Computed values

Q: What does PET-OMAD-S (machine-learned potential) give for Cd3MgS2Te2 (space group R3m)?
A: The elastic modulus C44 is 12.35 GPa, the isotropic Poisson ratio (VRH) is 0.360, the longitudinal wave velocity of the polycrystalline aggregate is 3.671 km s⁻¹, the transverse sound velocity vt of the polycrystalline aggregate is 1.718 km s⁻¹ and the Debye characteristic temperature from elastic data is 187.8 K.

Task: estimate the HISS+SOC result for SrYGa (space group P4/nmm).
Answer: calculated band gap 0.00 eV

Q: What does GGA-PBEsol give for Zn2PtAg (space group P4/mmm)?
A: The bulk modulus is 144 GPa.

Task: estimate the r²SCAN result for Sr3BN3 (space group P4/mmm).
Answer: lowest optical phonon frequency at Γ (imaginary shown as negative) 70.91 cm^-1, lattice thermal conductivity at room temperature, averaged over x, y and z 4.999 W/mK, 300 K lattice thermal conductivity (LTC) transverse to the c axis 5.800 W/mK and average lattice thermal conductivity of the isotopically pure crystal at room temperature 5.017 W/mK

Q: What does LDA give for Y2Ir2Cu (space group Immm) (lattice fixed to that of Y2Ir2Ag)?
A: The mean density of states in a window of roughly ±0.2 eV centred on EF is 0.534 states/eV per atom.

Q: What does GGA-PBEsol give for BaSrCaB2O6 (space group Cm)?
A: The ε∞ (isotropic average) is 3.392 and the zero-frequency electronic refractive index (directional average) is 1.842.

Task: estimate the PET-MAD-S 1.6 (machine-learned potential) result for Cd2Mg3S2Te3 (space group R3m) (+1% biaxial strain in the (0001) plane).
Answer: atomic volume 30.2 Å³ per atom

Task: estimate the vdW-DF3-opt1 result for ZrIr2Zn (space group P4/mmm) (under biaxial strain of +1.5% in the (110) plane, other dimensions fixed).
Answer: mean density of states in a window of roughly ±0.2 eV centred on EF 0.238 states/eV per atom, mean magnitude of the group velocity on the Fermi surface 5.704 10⁵ m/s, strain energy per atom 10.72 meV/atom and average in-plane normal stress (+ tensile, − compressive) 7.318 GPa

Task: estimate the HSE06 result for Ba2GeO4 (space group Ama2) (lattice fixed to that of Sr2GeO4).
Answer: calculated lowest direct bandgap 5.665 eV

Q: What does HSE06 give for Heusler Co2FeSi ((001) biaxial strain, ε = +2.25%)?
A: The atomic volume is 11.3 Å³ per atom.

Task: estimate the r²SCAN result for Rh2CuSi (space group Immm).
Answer: mean density of states in a window of roughly ±0.4 eV centred on EF 0.421 states/eV per atom

Task: estimate the r²SCAN result for CoRhFeGa (space group Pmmm).
Answer: atomic volume 12.7 Å³ per atom